A Ga-for-Al substitution paired with a Ge-for-Al substitution in alpha-Al2O3 (R-3c, No. 167) (charge 0, spin 1/2, about C3 symmetry, nucleus: O with 2 Al at 1.84 to 1.85 Å, 1 Ga at 2.05 Å and 1 Ge at 2.12 Å, 2.12 Å from the atom with the most spin, mean of 3 alike) was studied in HSE (remark: this charge is never the stable one), where its isotropic ¹⁷O hyperfine constant A_iso equals -58.5 MHz, its ¹⁷O dipolar hyperfine coupling T (A∥ = a_iso + 2T) equals -10.5 MHz, its ¹⁷O CQ equals 2.38 MHz, its asymmetry parameter η equals 0.42, its Voronoi spin population of the atom equals 0.064 electrons and its Ns↑ − Ns↓ in the atom's PAW sphere equals 0.007 electrons.

Bi on Ga's site in beta-Ga2O3 (C2/m) (charge +1, spin 1/2, on the Ga site with 6 O at a mean 2.00 Å, about Cs symmetry, nucleus: O with 3 Ga at 1.89 to 2.12 Å and 1 Bi at 2.25 Å, 2.25 Å from the atom with the most spin, mean of 2 alike) was studied in HSE, where its isotropic ¹⁷O hyperfine constant A_iso equals -47.5 MHz, its ¹⁷O dipolar hyperfine coupling T (A∥ = a_iso + 2T) equals -15.7 MHz, its ¹⁷O CQ equals -2.06 MHz, its asymmetry parameter η equals 0.42, its Voronoi spin population of the atom equals 0.091 electrons and its Ns↑ − Ns↓ in the atom's PAW sphere equals 0.006 electrons.

C on O's site next to Si on Hf's site in HfO2 (Pca21) (charge +1, spin 1/2, on the O site with 4 Hf at a mean 2.18 Å, about C1 symmetry, nucleus: O with 3 Hf at 2.07 to 2.13 Å, 2.67 Å from the atom with the most spin) was studied in r²SCAN on HSE06 geometries (remark: the electron may be partly the host's own; in a test radical the isotropic part was over 25% off the all-electron value), where its isotropic ¹⁷O hyperfine constant A_iso equals -22.4 MHz and its ¹⁷O dipolar hyperfine coupling T (A∥ = a_iso + 2T) equals -5.19 MHz.

B on Si's site next to Si on Hf's site in HfSiO4 (I41/amd) (charge -2, spin 1/2, about Cs symmetry, nucleus: O with 1 Si at 1.61 Å and 1 Hf at 2.10 Å, 2.37 Å from the atom with the most spin, mean of 2 alike) was studied in HSE, where its isotropic ¹⁷O hyperfine constant A_iso equals -83.0 MHz, its ¹⁷O dipolar hyperfine coupling T (A∥ = a_iso + 2T) equals -6.05 MHz, its ¹⁷O CQ equals -3.37 MHz, its asymmetry parameter η equals 0.52, its Voronoi spin population of the atom equals 0.055 electrons and its Ns↑ − Ns↓ in the atom's PAW sphere equals 0.009 electrons.

An Al-for-Hf substitution paired with a W-for-Hf substitution in ZrHfO4 (Pc, No. 7) (polar orthorhombic phase, Hf and Zr in alternate (001) planes, charge -1, spin 1, about C1 symmetry, nucleus: O with 1 W at 1.98 Å and 2 Zr at 2.03 to 2.12 Å, 1.98 Å from the atom with the most spin) was studied in DD-PBE0 on HSE06 geometries, where its isotropic ¹⁷O hyperfine constant A_iso equals 1.39 MHz, its ¹⁷O dipolar hyperfine coupling T (A∥ = a_iso + 2T) equals -2.75 MHz, its ¹⁷O CQ equals -2.42 MHz and its Voronoi spin population of the atom equals 0.071 electrons.

Ta on Zr's site next to interstitial O in monoclinic ZrO2 (P21/c) (charge 0, spin 1/2, about C1 symmetry, nucleus: O with 1 O at 2.03 Å and 3 Zr at 2.10 to 2.21 Å, 2.03 Å from the atom with the most spin) was studied in HSE (remark: this charge is never the stable one), where its isotropic ¹⁷O hyperfine constant A_iso equals -52.1 MHz, its ¹⁷O dipolar hyperfine coupling T (A∥ = a_iso + 2T) equals -67.4 MHz, its ¹⁷O CQ equals -4.28 MHz, its asymmetry parameter η equals 0.33, its Voronoi spin population of the atom equals 0.401 electrons and its Ns↑ − Ns↓ in the atom's PAW sphere equals 0.009 electrons.

A Re-for-Si substitution in quartz (SiO2) (P3221, No. 154) (charge +1, spin 1, about C2 symmetry, nucleus: O with 2 Si at 1.60 to 1.62 Å, 3.99 Å from the atom with the most spin, mean of 2 alike) was studied in HSE, where its isotropic ¹⁷O hyperfine constant A_iso equals -0.39 MHz, its ¹⁷O dipolar hyperfine coupling T (A∥ = a_iso + 2T) equals -0.34 MHz, its ¹⁷O CQ equals -5.42 MHz, its asymmetry parameter η equals 0.25, its Voronoi spin population of the atom equals 0.002 electrons and its p contribution to the site's PAW-sphere spin magnetisation equals 0.002 electrons.

A Ca-for-Y substitution paired with a N-for-O substitution in cubic Y2O3 (Ia-3, No. 206) (charge -1, spin 1/2, on the Y site with 6 O at a mean 2.28 Å, about C1 symmetry, nucleus: O with 4 Y at 2.26 to 2.31 Å, 3.0 Å from the atom with the most spin) was studied in PBEsol on HSE06 geometries, where its isotropic ¹⁷O hyperfine constant A_iso equals -9.67 MHz, its ¹⁷O dipolar hyperfine coupling T (A∥ = a_iso + 2T) equals -6.95 MHz and its Voronoi spin population of the atom equals 0.044 electrons.

Within DD-PBE0 on HSE06 geometries, a B-for-Mg substitution paired with a Sc-for-Mg substitution in B1 MgO (charge +1, spin 1/2, about Cs symmetry, nucleus: O with 6 Mg at 2.09 to 2.12 Å, 2.99 Å from the atom with the most spin) is found to have an isotropic ¹⁷O hyperfine constant A_iso of -5.72 MHz, a ¹⁷O dipolar hyperfine coupling T (A∥ = a_iso + 2T) of -0.35 MHz, a ¹⁷O CQ of 0.47 MHz and a Voronoi spin population of the atom of 0.002 electrons.